## amorphous In-Ga-O with In:Ga = 2:1, O atom (bonded to 2 In and 2 Ga; 3.95 Å from the defect) at an O vacancy (charge 0; the missing O was bonded to 3 In; nearest metals In at 1.7 Å, In at 2.0 Å, In at 2.2 Å, In at 3.2 Å and In at 3.3 Å)
HSE06 on r²SCAN geometries results
remark: such values missed their lab check; a learned potential made the glass; the sign means little, as η is near 1
quadrupole coupling C_Q of ¹⁷O: 2.63 MHz

## amorphous Ga-Zn-O with Ga:Zn = 5:1, O atom (bonded to 2 Ga and 1 Zn; 2.24 Å from the defect) at interstitial H (charge +1; as a hydroxyl; nearest metals Ga at 2.3 Å, Zn at 2.3 Å, Ga at 2.6 Å, Ga at 2.7 Å and Ga at 2.8 Å)
HSE06 on r²SCAN geometries results
remark: such values missed their lab check; a learned potential made the glass; includes a lasting rearrangement of the glass
quadrupole coupling C_Q of ¹⁷O: 4.65 MHz

## amorphous In-Ga-Zn oxide (In:Ga:Zn = 1:1:2), O atom (bonded to 1 In and 2 Zn; 2.64 Å from the defect) at interstitial H (charge -1; as H on metal; nearest metals Ga at 1.7 Å, In at 1.9 Å, Zn at 2.8 Å, Zn at 2.9 Å and Zn at 3.2 Å)
LAK on r²SCAN geometries results
remark: such values missed their lab check; a learned potential made the glass; usually not the lowest form at this charge
quadrupole coupling C_Q of ¹⁷O: 3.71 MHz

## amorphous In-Ga oxide (In:Ga = 1:5), O atom (bonded to 1 In and 2 Ga; 3.94 Å from the defect) at an O vacancy holding two H (charge +2; as one H on metal and a hydroxyl; the missing O was bonded to 3 Ga; nearest metals Ga at 1.9 Å, Ga at 2.2 Å, Ga at 2.3 Å, In at 3.5 Å and Ga at 3.7 Å)
HSE06 on r²SCAN geometries results
remark: such values missed their lab check; a learned potential made the glass
quadrupole coupling C_Q of ¹⁷O: 4.89 MHz

## low-density amorphous structure of InGaZnO4 at 5.24 grams per cubic centimetre, O atom (bonded to 2 In and 1 Zn; 3.86 Å from the defect) at an O vacancy (charge +2; the missing O was bonded to 1 In, 1 Ga and 1 Zn; nearest metals Ga at 2.4 Å, In at 2.5 Å, Zn at 2.6 Å, Ga at 2.8 Å and Zn at 3.3 Å)
r2SCAN meta-GGA results
remark: such values missed their lab check; a learned potential made the glass
quadrupole coupling C_Q of ¹⁷O: 5.71 MHz
field-gradient asymmetry η: 0.17

## amorphous Ga-Zn-O with Ga:Zn = 1:2, O atom (neighbours Ga at 1.82 Å (which has 4 O), Zn at 1.91 Å (5 O), Zn at 1.91 Å (4 O); 3.08 Å from the defect) at an O vacancy holding two H (charge 0; as two H on metals; the missing O was bonded to 1 Ga and 3 Zn; nearest metals Zn at 2.0 Å, Ga at 2.2 Å, Zn at 2.3 Å, Zn at 2.3 Å and Ga at 3.3 Å)
HSE06 on r²SCAN geometries results
remark: such values missed their lab check; a learned potential made the glass
quadrupole coupling C_Q of ¹⁷O: 4.50 MHz
field-gradient asymmetry η: 0.72

## amorphous indium gallium zinc oxide with an atomic ratio of In:Ga:Zn = 1:4:1, O atom (bonded to 2 In and 2 Ga; 3.41 Å from the defect) at interstitial H (charge -1; as a hydroxyl; nearest metals Zn at 2.3 Å, Ga at 2.3 Å, In at 2.5 Å, Ga at 2.8 Å and Ga at 3.0 Å)
HSE06 on r²SCAN geometries results
remark: such values missed their lab check; a learned potential made the glass; metals trap two of the electrons, and in HSE06 such forms are almost never as stable as charge +1
quadrupole coupling C_Q of ¹⁷O: 3.92 MHz

## amorphous indium gallium zinc oxide with an atomic ratio of In:Ga:Zn = 3:1:1, O atom (bonded to 1 In, 1 Ga and 1 Zn at 1.83 to 2.16 Å), defect-free, quenched sample 6
LAK on r²SCAN geometries results
remark: such values missed their lab check; a learned potential made the glass
quadrupole coupling C_Q of ¹⁷O: 2.83 MHz